Computed values

AM05 predicts that NiAl2O4 spinel (remark: doubtful: the cells may differ in a second way, such as a distortion that only some of them made, so their differences needn't come from the stated change) has a DOS near EF (about ±0.4 eV) of 0.447 states/eV per atom.
vdW-DF-C09 predicts that Pt substituting for Ir in BaIr2RhGa4 in R-3m (1 in 8) has a DOS near EF (about ±0.4 eV) of 0.418 states/eV per atom.
PET-MAD-S 1.6 (machine-learned potential) gives Sc3Te4 in C2/m a bulk elastic modulus of 48 GPa.
PBEsol predicts that neutral hafnium on the titanium site (3-fold site) in ordered Hf0.5Ti1.5C in P63/mmc (48-atom cell, from the pure elements) has an energy of formation of 0.16 eV.
HSE06 gives a neutral vacant carbon site (site 4 of 5) in Ti3TaWC5 in R3m (40-atom cell) a DOS near EF (about ±0.4 eV) of 0.210 states/eV per atom.
MACE-MPA-0 (machine-learned potential) predicts that the (100) surface of MgHf2Ni2 in P4/mbm (10.8 Å film) has a surface energy σ of 1.65 J m⁻².
r2SCAN gives Ag4Cd2SiGeS8 in Pm a mean separation ⟨d⟩ between silicon and its 4 closest neighbors of 2.137 Å and a mean separation ⟨d⟩ between germanium and its 4 closest neighbors of 2.229 Å.
r2SCAN+rVV10 gives a neutral interstitial hydrogen atom in In6AlAs6Sb in R3m (42-atom cell, from the pure elements) (remark: doubtful: it includes the strain energy of another functional's geometry) an energy of formation of 0.95 eV.
LDA gives the (100) surface of TaSiP in P4/nmm (10.2 Å film) a calculated band gap of 0.00 eV.
PBEsol+DMFT gives the (110) surface plane of TiTaWAl in F-43m (4.5 Å film) a largest persistent d-electron local moment in the paramagnet of 0.207 Bohr magnetons, a highest instantaneous on-site magnetic moment of the d electrons of 1.616 Bohr magnetons and a m*/m_band of 1.078.
r2SCAN gives MgCoAs in Pnma a calculated band gap of 0.00 eV.
r2SCAN predicts that a carbon substitutional on boron in Pd13B2 in P-1 (1 in 4) has an a-axis length of 4.902 Å, a b lattice parameter of 6.300 Å, a lattice parameter c of 7.596 Å, a ⟨d⟩ from the doped site to its 6 NNs of 2.030 Å and an atomic volume change ΔΩ/Ω0 of -0.028 %.